compound & space group & case & theory & remark & result \\
\hline
AsCa2Cu2P & P-6m2, no. 187 & +1.6% strain applied along the [1-100] axis & PBEsol & - & electronic density of states near the Fermi level (within about 0.2 eV) 0.152 states/eV per atom; energy relative to the unstrained structure 2.392 meV atom⁻¹; σ (uniaxial, tension positive) 2.567 GPa \\
C3GeMo3Sn & Amm2, no. 38 & - & SCAN & - & electronic density of states near the Fermi level (within about 0.2 eV) 0.324 states/eV per atom \\
Ag4CuIr & I422, no. 97 & - & r2SCAN & - & electronic density of states near the Fermi level (within about 0.2 eV) 0.439 states/eV per atom; isotropically averaged Drude plasma energy 3.659 eV; Drude ħω_p (ab-plane component) 3.584 eV; intraband plasma frequency ωp (E ∥ c) 3.805 eV; ρ × λ (directional average) 19.55 10⁻¹⁶ Ω m²; ab-plane ρ × λ 19.81 10⁻¹⁶ Ω m² \\
AuLa2PtZn4 & Amm2, no. 38 & - & MS0 & - & electronic density of states near the Fermi level (within about 0.2 eV) 0.540 states/eV per atom \\
CaIrO6Rh & P312, no. 149 & lattice fixed to that of BaIrRhO6 & HSE06 & - & electronic density of states near the Fermi level (within about 0.2 eV) 0.227 states/eV per atom; degree of spin polarisation around EF -100 %; maximum atom-resolved spin moment 1.198 μB \\
AgAu2In2Ni & C2, no. 5 & (010) in-plane biaxial strain of +3% & vdW-DF3-opt2 & - & electronic density of states near the Fermi level (within about 0.2 eV) 0.428 states/eV per atom \\
CaCu2Ga3 & P6/mmm, no. 191 & - & r2SCAN & - & electronic density of states near the Fermi level (within about 0.2 eV) 0.244 states/eV per atom; isotropically averaged Drude plasma energy 6.188 eV; Drude ħω_p (ab-plane component) 6.221 eV; intraband plasma frequency ωp (E ∥ c) 6.120 eV; ρ × λ (directional average) 13.31 10⁻¹⁶ Ω m²; ab-plane ρ × λ 13.18 10⁻¹⁶ Ω m² \\
Al3CuSi2Y3 & P-62m, no. 189 & - & SCAN & - & electronic density of states near the Fermi level (within about 0.2 eV) 0.450 states/eV per atom \\
AlAsGa3N3 & Cm, no. 8 & - & N12 & - & electronic density of states near the Fermi level (within about 0.2 eV) 0.057 states/eV per atom \\
CSnV2 MAX phase & - & - & LDA & - & electronic density of states near the Fermi level (within about 0.2 eV) 0.737 states/eV per atom \\
FeNbTi & Imma, no. 74 & - & PBEsol & - & electronic density of states near the Fermi level (within about 0.2 eV) 0.998 states/eV per atom; degree of spin polarisation around EF -2.49 %; Hill-averaged shear modulus GH 70.41 GPa; Young's modulus (Voigt–Reuss–Hill average) 187.8 GPa; maximum atom-resolved spin moment 0.608 μB; Voigt-Reuss-Hill Poisson ratio ν_VRH 0.334 \\
Ba2MgAl7 & P-4m2 & - & r2SCAN & doubtful & electronic density of states near the Fermi level (within about 0.2 eV) 0.262 states/eV per atom \\